First-principles data

RPBE//rev-vdW-DF2 gives the reaction Si(CH3)2(N(C(CH3)(NCH(CH3)2))(CH(CH3)2))* → iPr-amd* + Si(CH3)2* on Co(0001) (iPr-amd: N,N'-diisopropylacetamidinate) an activation energy from the adsorbed reactant of 0.75 eV.
PBE0-D3(BJ)/SMD//B3LYP-D4 with 12 explicit outer waters predicts that the aqueous conversion of [Mo(OH)4(H2O)2] and C6H8O7 into [Mo(C6H6O7)(OH)2(H2O)] with elimination of 3 H2O (ligand, in any protonation state: citrate) (remark: not checked against measurements, and ωB97M-V/SMD's mean absolute error on binding constants is 2.5 log units) has a log Keq at 25 °C of 11.7.